Calculations on YPd5Te (P4/mmm) with GGA-PBEsol yield a density of states within about 0.4 eV of the Fermi level of 0.358 states/eV per atom.
With GGA-PBEsol, we obtain for a (10-10) surface slab of Y3CuAl5 (thickness t ≈ 12 Å (ordered-cell indices), Tb substitution at the outermost Y sites) a work function of 3.20 eV.
Calculations on a (11-20)-oriented rhombohedral Ca2AsI surface (R-3m) (d_slab = 8.7 Å) with HISS+SOC yield an electron affinity of 2.28 eV.
Calculations on the (110) surface of Ti3TaIn2 (P4/mmm) (7.0 Å film) with PET-OMat-S (machine-learned potential) yield a surface energy of 1.53 J/m2.
Calculations on orthorhombic Nb4VRu (Cmmm) with r²SCAN yield a formation energy of -0.15 eV/atom.
With r²SCAN+D3(BJ)+SOC, we obtain for monoclinic SrAsH (P2_1/m) a calculated band gap of 0.81 eV.
With r²SCAN, we obtain for MnFe3Co3 (Fmm2) (remark: doubtful) a shear modulus (Hill average) of 97.69 GPa, a Young's modulus (Hill average) of 243.7 GPa and a Poisson's ratio (Hill average) of 0.247.
Calculations on a (100)-oriented orthorhombic CdHg2Zn2Se5 surface (Imm2) (d_slab = 6.2 Å) with vdW-DF2 (remark: doubtful: it includes the strain energy of another functional's geometry) yield a surface energy of 0.41 J/m2.
With r²SCAN, we obtain for a substitutional palladium impurity at the gold site (PdAu) (next to 8 Au and 4 Cu) in tetragonal Au4Cu (I4/mmm) (1-in-20 replacement) a lattice constant a of 2.876 Å, a lattice constant c of 19.59 Å, a mean distance from the doped site to its 12 nearest neighbours of 2.805 Å and a change in volume per atom of -0.809 %.
Calculations on a substitutional tungsten impurity at the zirconium site (WZr) in tetragonal Zr2AgSe4 (I4_1/amd) (1-in-8 replacement) with PET-OMat-S (machine-learned potential) yield a substitution energy of 3.53 eV.
With GGA-PBEsol, we obtain for a lutetium substitutional (LuNb) in cubic columbium (Im-3m) (1-in-32 replacement) a density of states within about 0.4 eV of the Fermi level of 1.418 states/eV per atom.
Calculations on rhombohedral LuScO2 (R-3m) with HSE yield a formation energy of -3.03 eV/atom.
Calculations on orthorhombic MgSe2 (Pnnm) with GGA-PBEsol yield a calculated widest gap near the Fermi level of 0.998 eV and a calculated gap between filled and empty levels of 0.998 eV.
Calculations on neutral antisite zinc on the cadmium sublattice (ZnCd) (next to 4 S) in rhombohedral Cd2Zn5S6Se (R3m) (42-site supercell) with HSE yield a mean outward shift of the defect site's first shell of neighbours of -0.151 Å and a largest shift of a host atom of 0.179 Å.
Calculations on La6In2Au10Ag3Ga9 (C2) (close pair) with SCAN+rVV10 yield a density of states within about 0.4 eV of the Fermi level of 0.466 states/eV per atom.
Calculations on a substitutional silicon impurity at the antimony site (SiSb) in tetragonal In4P2AsSb (P-4m2) (1-in-4 replacement) with HSE (remark: doubtful) yield a net spin moment of the cell of 1 μB and a largest spin moment on one atom of 0.156 μB.